compound	symmetry	system	functional	remark	result
splitting of adsorbed C₂H₅ into adsorbed C₂H₄ and one hydrogen adatom on the silicon-terminated (210) face of HfSi (axis lengths b < c < a)	-	-	optB88-vdW//rev-vdW-DF2	the same calculation in rev-vdW-DF2 missed its lab check	forward barrier E_a,fwd, referenced to the adsorbed reactant 0.44 eV
oxygen vacancy near the a-La₂O₃/a-HfO₂ interface	-	site in the amorphous HfO₂ film, 1.3 Å off interface 1, bonds to 3 hafnium and 1 lanthanum	TASK	one site in one model; a metastable level in HSE06; the same calculation in HSE06 missed its lab check	trap energy E_T − E_V for the 0/-1 transition, with respect to the a-La₂O₃ valence band 3.75 eV
RhSi	Pnma	Ru(Rh), chemical potentials bounded by the elemental phases or spontaneous vacancy formation, competing compounds not considered	optB86b-vdW on r2SCAN geometries	not checked against measurements	Ru impurity formation energy in the Rh-rich limit, referenced to bulk Ru 0.52 eV; Ru impurity formation energy in the Si-rich limit, referenced to bulk Ru -1.05 eV
In-Ga-O in the amorphous phase (In:Ga at. ratio 2:1)	-	O atom (bonded to 3 In and 1 Ga; 2.78 Å from the defect) at interstitial H (charge -1; as a hydroxyl; nearest metals In at 2.6 Å, In at 2.6 Å, In at 2.6 Å, Ga at 2.8 Å and In at 2.9 Å)	r2SCAN	not checked against measurements; a learned potential made the glass; it may ionize in a larger cell; metals trap two of the electrons, and in HSE06 such forms are almost never as stable as charge +1; without the cell's charged background, about 0.2 eV higher per unit of positive charge; with the core hole its sign may differ	initial-state ΔBE(O 1s) vs. the O mean in the defect-free film 0.03 eV; initial-state O 1s core-level binding energy shift relative to the same atom in the defect-free structure -0.23 eV
individual Ta adatom at the Os(0001) B-step with triangular microfacets	-	-	transition-state theory on RPBE with r2SCAN+rVV10's prefactor	the same calculation in r2SCAN+rVV10 missed its lab check on barriers	Γ_hop per path on the terrace at 25 °C 180 s⁻¹; Γ_hop per path on the terrace at 100 °C 19000 s⁻¹; Γ_hop per path on the terrace at 250 °C 3.9e+06 s⁻¹; Γ_hop per path on the terrace at 400 °C 7.6e+07 s⁻¹
amorphous In-Ga-Zn oxide (In:Ga:Zn = 2:3:1)	-	O atom (bonded to 2 In and 1 Ga; 3.10 Å from the defect) at an O vacancy (charge 0; the missing O was bonded to 2 In and 2 Ga; nearest metals In at 1.9 Å, Ga at 1.9 Å, Ga at 2.4 Å, In at 2.4 Å and In at 3.6 Å)	LAK on r2SCAN geometries	such values missed their lab check; a learned potential made the glass	¹⁷O quadrupolar coupling constant C_Q 4.71 MHz
Ta	Im3̄m	magnesium atoms randomly occupying tantalum lattice sites, 3.0 defects per 100 lattice sites	LDA on PBEsol geometries	-	electronic density of states at the Fermi energy, N(E_F) 1.2 states/(eV atom)
NO adsorbed on Ir(111) already carrying 2.9 PF₃ adsorbates per square nanometre	-	surface cell area 1.03 nm²	rev-vdW-DF2	-	q_ads (Bader) -0.52 e; change in surface work function after adsorption 0.09 eV; highest unscaled harmonic adsorbate frequency ω_max 1449 cm^-1